First-principles data

non-crystalline Zr2Al2O7, reaction Zr-O + NH3 → Zr-NH2 + H-O of one molecule with one Zr-O bond, at one 2.17 Å bond picked as typical, with the attacked Zr bonded to 8 O, and the leaving O to 1 Al and 2 Zr at angles of 97° and 112° to the bond
functional: transition-state theory on r²SCAN+rVV10
remark: not checked against measurements; a learned potential made the glass; other bonds change too; the search is unsure in glasses with a metal; the attacked bond doesn't fully break; no tunnelling or back reaction
log10 of the rate in s⁻¹, normalized per bond, at the equilibrium gas loading for 1 bar and 400 °C: -23.7
log10 of the rate in s⁻¹, normalized per bond, at the equilibrium gas loading for 1 bar and 900 °C: -11.6